hexagonal GaMn3YGe (P-6m2) was studied in DFT-r2SCAN, where its E_form equals -0.35 eV atom⁻¹. monoclinic InCu5Te4 (Cm) was studied in r2SCAN+rVV10, where its E_form equals -0.13 eV atom⁻¹. monoclinic BaSbS3 (P21/c) was studied in vdW-DF-cx, where its E_form equals -1.10 eV atom⁻¹. trigonal magnesium silicon arsenide (P3m1) was studied in r2SCAN+rVV10, where its E_form equals -0.15 eV atom⁻¹. rhombohedral Rh3Te8 (R-3) was studied in DFT-r2SCAN, where its E_form equals -0.39 eV atom⁻¹. Within DFT-r2SCAN, BaY2TiO6 (P21) is found to have an E_form of -3.55 eV atom⁻¹. Within r2SCAN+rVV10, PtWCl6 (P-1) is found to have an E_form of -0.88 eV atom⁻¹. Within DFT-r2SCAN, orthorhombic AgNbO4 (Pba2) is found to have an E_form of -1.59 eV atom⁻¹. Mg14AlCr3O6(CO3)14 (R3) was studied in DFT-r2SCAN, where its E_form equals -2.24 eV atom⁻¹. monoclinic VRhS4 (P2/c) was studied in r2SCAN+rVV10, where its E_form equals -0.76 eV atom⁻¹. monoclinic ScGeBO5 (P21/c) was studied in DFT-r2SCAN, where its E_form equals -2.67 eV atom⁻¹. Within DFT-r2SCAN, tetragonal TiAu2Si (P4/nmm) is found to have an E_form of -0.31 eV atom⁻¹. triclinic NbMnBaO5 (P-1) was studied in r2SCAN+U, where its E_form equals -2.87 eV atom⁻¹. Within DFT-r2SCAN, monoclinic PbPdNd2 (P21/c) is found to have an E_form of -0.78 eV atom⁻¹. orthorhombic AlMn4Si3 (Cmcm) was studied in DFT-r2SCAN, where its E_form equals -0.28 eV atom⁻¹. monoclinic TaHfCuTe5 (C2/m) was studied in r2SCAN+rVV10, where its E_form equals -0.55 eV atom⁻¹.